According to DFT (r2SCAN), a (331)-oriented zinc-blende CdTe surface (remark: may be polar) has a surface energy σ of 0.38 J/m².
According to DFT (r2SCAN), the (21-30) surface of Cu5Si (P-62m) has a surface energy σ of 1.46 J/m².
At the DFT (r2SCAN) level, the (001) surface of Cs2KYH6 (P21) shows a surface energy σ of 0.20 J/m².
According to DFT (r2SCAN), the (10-11) surface of LiCuZnTe2 (R3m) (remark: may be polar) has a surface energy σ of 0.32 J/m².
According to DFT (r2SCAN), a (011)-oriented orthorhombic NaLaSb2O7 surface (Imma) has a surface energy σ of 1.45 J/m².
At the DFT (r2SCAN) level, the (11-23) surface of GaAl3Ge2SbAs3 (R3m) shows a surface energy σ of 0.84 J/m².
At the r2SCAN+U+rVV10 level, the (100) surface of Sr3CuNb2O9 (C2/m) (remark: may be polar) shows a surface energy σ of 1.30 J/m².
At the r2SCAN+U+rVV10 level, the (201) surface of CuCrO4 (P21) (remark: perhaps lowered by a distortion) shows a surface energy σ of 0.61 J/m².
According to DFT (r2SCAN), a (001)-oriented monoclinic MgHf4Nb6Sn4C8 surface (P2/m) has a surface energy σ of 0.80 J/m².
At the DFT (r2SCAN) level, the (121) surface of NiCuSb2 (Pnnm) (no spin) shows a surface energy σ of 0.63 J/m².
According to DFT (r2SCAN), a (0001)-oriented trigonal InHf3S6 surface (P-31m) has a surface energy σ of 0.06 J/m².
According to r2SCAN+rVV10, a (110)-oriented monoclinic K2NH2 surface (C2) has a surface energy σ of 0.14 J/m².
At the DFT (r2SCAN) level, the (110) surface of InAl4N5 (Cmc21) shows a surface energy σ of 2.17 J/m².
According to DFT (r2SCAN), a (10-10)-oriented rhombohedral Nb3ReOs surface (R-3m) has a surface energy σ of 3.06 J/m².
According to DFT (r2SCAN), a (10-1)-oriented monoclinic Sc6GeTe5 surface (C2/m) has a surface energy σ of 0.47 J/m².
According to DFT (r2SCAN), a (100)-oriented tetragonal Sc2InGe2 surface (P4/mbm) (a different cut) has a surface energy σ of 0.74 J/m².